Task: estimate the PBEsol result for Ru at the Σ5 [001] symmetric tilt grain boundary with (210) boundary plane in fcc Cu (number of solute atoms per unit GB area = 1.17 nm⁻²) (remark: the same calculation in r2SCAN missed its lab check).
Answer: segregation energy at the most stable site, relative to the most stable site in bulk Cu (negative = bound) -0.07 eV